At the PBEsol level, Hf substituting for Rh in RhPd2 in I4/mmm (1 in 9) shows a DOS within ~0.4 eV of E_F of 1.512 states/eV per atom, a net spin magnetisation per cell of 0.000 μ_B and a maximum spin magnetic moment on a single atom of 0.000 μ_B.
At the MS-B86bl level, a neutral Zn vacancy defect (site 1 of 3) in Au4Zn3In in P4/mmm, #123 (32-atom cell) (remark: doubtful) shows a DOS within ~0.4 eV of E_F of 0.274 states/eV per atom.
At the PBEsol level, Cu substituting for Nb in NbO in Pm-3m (1 in 12) shows a DOS within ~0.4 eV of E_F of 0.424 states/eV per atom.
According to HSE06, AuBi2As in R3m, #160 has a DOS within ~0.4 eV of E_F of 0.373 states/eV per atom.
At the r2SCAN+SOC level, LiCdTi2Al2Ga2 in Fmm2, #42 shows a DOS within ~0.4 eV of E_F of 0.360 states/eV per atom.
At the r²SCAN level, Au at the Co position in LaCo in P63/mmc, #194 (1 in 16) shows a DOS within ~0.4 eV of E_F of 0.680 states/eV per atom, a spin polarization near the Fermi level of 9.63 % and a maximum spin magnetic moment on a single atom of 1.124 μ_B.
At the LDA level, MgNiIn5 in P4/mmm shows a DOS within ~0.4 eV of E_F of 0.440 states/eV per atom.
According to r²SCAN, a neutral Ru vacancy defect (site 2 of 3) in V2Mn3Ru3 in R3m, #160 (32-atom cell) (remark: doubtful) has a DOS within ~0.4 eV of E_F of 0.824 states/eV per atom, a spin polarization near the Fermi level of 0.80 %, a net spin magnetisation per cell of 41.98 μ_B and a maximum spin magnetic moment on a single atom of 3.844 μ_B.
According to N12, Pd8In in I4/mmm, #139 has a DOS within ~0.4 eV of E_F of 1.150 states/eV per atom.
At the HISS level, a neutral Ga vacancy defect in BaPd3Ga2 in P6/mmm, #191 (36-atom cell) shows a DOS within ~0.4 eV of E_F of 0.239 states/eV per atom.
According to HSE06, ordered Ru2PdNiSi2.5Ge1.5 in Cm, #8 has a DOS within ~0.4 eV of E_F of 0.202 states/eV per atom and a mixing enthalpy with respect to Pm Ru2PdNiGe4 and Pm Ru2PdNiSi4 of 14.03 meV atom⁻¹.
At the LDA level, a neutral Au vacancy defect (site 2 of 2) in Au2Ag in Pnma, #62 (24-atom cell) shows a DOS within ~0.4 eV of E_F of 0.274 states/eV per atom.